Simulation summary

Task: estimate the LAK on r2SCAN geometries result for an O atom (bonded to 2 In and 2 Zn; 2.53 Å from the defect) at an O vacancy holding one H (charge -1; as H on metal; the missing O was bonded to 3 In and 1 Zn; nearest metals Zn at 1.7 Å, In at 1.9 Å, In at 2.7 Å, Zn at 3.1 Å and In at 3.2 Å) in amorphous oxide with a metal composition of In:Ga:Zn = 5:1:6 (remark: such values missed their lab check; a learned potential made the glass; metals trap two of the electrons, and in HSE06 such forms are almost never as stable as charge +1).
Answer: quadrupole coupling C_Q of ¹⁷O 2.23 MHz

Task: estimate the r2SCAN molecular dynamics result for the aluminum recoil atom in Al1 Sb1 [F-43m, #216] (bonded to 4 Sb, 144-atom cell at 0 K, kicked about 3° off [-1-1-1], 68° from pointing at a bonded neighbour, on a line that passes 2.3 Å from the Sb atom 4.6 Å ahead) (remark: not checked against measurements; may depend on the cell's size, as an interstitial ended nearer an image of its vacancy; run without spin, though a magnetic state lies lower).
Answer: energy stored in the relaxed damage (after a recoil of 24.8 eV) 4.77 eV

Q: What does ωB97M-V/C-PCM//B3LYP-D4 give for the aqueous cleavage of the Si-Si bond of Si(OH)3-SiH(SiH3)2 (a cluster model of silicon) by OH⁻ (3 further explicit waters, etchant at 1 mol/L, associative path) (remark: this method missed its lab check; the change with temperature is unreliable)?
A: The log10 of the Eyring rate per bond in s⁻¹ (80 °C, 1 mol/L of etchant) is 5.5.

Task: estimate the transition-state theory with Eckart tunneling on r2SCAN-D4//ωB97X-D3(BJ) result for the homogeneous gas-phase protolytic reaction between GeCl4 and CH3SH producing GeCl3SCH3 and HCl (remark: the same calculation in ωB97M-V missed its lab check on rates).
Answer: log10 of the rate constant in cm³ molecule⁻¹ s⁻¹ (100 °C, high-pressure limit) -24.8, log10 of the rate constant in cm³ molecule⁻¹ s⁻¹ (200 °C, high-pressure limit) -22.5, log10 of the rate constant in cm³ molecule⁻¹ s⁻¹ (300 °C, high-pressure limit) -21.0 and log10 of the rate constant in cm³ molecule⁻¹ s⁻¹ (400 °C, high-pressure limit) -19.9

Task: estimate the rev-vdW-DF2 result for WF6* dissociation to WF5* + F* over Si-precovered, Si-terminated tetragonal WSi2(112) (14.5 adatoms/nm²) (1.24 nm² cell) (remark: this method missed its lab check on clean surfaces' barriers; the search may have missed a lower arrangement of the layer; the saddle is mainly another motion than the bond's breaking).
Answer: energy of the transition state relative to the gas-phase reactant -0.29 eV

Q: What does r2SCAN ΔSCF on r2SCAN+rVV10 geometries give for a Hf atom (bonded to 4 Cl, and to O of the surface) of intact adsorbed HfCl4 on OH/H-terminated Si0.5Ge0.5(100) (OH on Si and H on Ge of each dimer, alternating sides along the row) (coverage 0.82 per nm²) (remark: its lab check passed, but had no case like this; one random arrangement of the alloy; its calibration, in a metal, may not carry over; less sure, as electrons probably drifted into a level that the hole pulls down; less sure for a transition metal in a compound)?
A: The core-level Hf 4f7/2 binding energy (from the vacuum level of the adsorbate-free surface, calibrated to one measured line) is 22.28 eV.

Q: What does DFT (r2SCAN) give for a complex of a N atom occupying a S lattice site and a N atom occupying a S lattice site (N_S–N_S) in 2H-MoS2 (2H polytype, at the measured lattice, charge 0, D3h symmetry, atom: the other of the defect's two N, with 1 N and 3 Mo as neighbours) (remark: the structure may be metastable in r2SCAN)?
A: The single-atom (Einstein) wavenumber (stiffest axis, with all other atoms held) is 639 cm-1, the single-atom (Einstein) wavenumber (middle axis, with all other atoms held) is 637 cm-1 and the single-atom (Einstein) wavenumber (softest axis, with all other atoms held) is 590 cm-1.

Q: What does hybrid DFT (HSE06) give for a complex of an O atom occupying a N lattice site and a Li atom occupying an Al lattice site (O_N–Li_Al) in Al1 N1 (charge +1, spin 1, about Cs symmetry, nucleus: Al with 4 N at 1.87 to 1.89 Å, 1.89 Å from the atom with the most spin, mean of 2 alike, the higher in isotropic coupling's size of 2 such) (remark: the isotropic part lacks core polarization)?
A: The isotropic ²⁷Al hyperfine coupling a is -13.4 MHz and the axial ²⁷Al hyperfine coupling b (A∥ = a + 2b) is 0.46 MHz.